{"compound": "tetragonal ordered CaCd0.5Zn0.5S2", "space_group": "I-42m", "method": "r²SCAN", "ρ [g cm⁻³]": 3.04, "decomposition energy (negative if stable) [meV per atom]": 213, "cohesive energy [eV atom⁻¹]": 3.77}
{"compound": "monoclinic NiSi31Ti16", "space_group": "C2", "method": "r²SCAN", "mean atomic volume [Å³/atom]": 14.0}
{"compound": "β-CdIn2Se4", "space_group": "I-4", "method": "r2SCAN+rVV10", "computed minimum direct band gap [eV]": 1.40, "measured": "smallest direct gap 1.49 eV (β, absorption edge)"}
{"compound": "tetragonal Be12W(001) slab", "space_group": "I4/mmm", "method": "r²SCAN", "work function [eV]": 4.66}
{"compound": "orthorhombic GaNi2Y2(001) slab", "space_group": "Immm", "method": "r²SCAN", "remark": "on (001), next to Ni and Y", "kinetic barrier to dissociation of surface-bound N2 with the r2SCAN meta-GGA [eV]": 0.52, "r²SCAN co-adsorption energy of adjacent N2 fragments [eV]": -2.74}
{"compound": "rhombohedral Fe3Pb2", "space_group": "R-3m", "method": "r²SCAN", "maximum magnetic moment on an individual atom [Bohr magnetons]": 2.77, "saturation magnetic polarisation Js [T]": 1.02, "absolute spin polarisation at the Fermi level [%]": 41, "energy change from FM to the most stable non-FM ordering [meV per magnetic atom]": 36}
{"compound": "orthorhombic AgNbRb2S4", "space_group": "Fddd", "method": "HSE", "computed bandgap [eV]": 3.13}
{"compound": "orthorhombic Au2CuSr3", "space_group": "Pnma", "method": "r²SCAN", "magnetization M [μB/atom]": 0.00}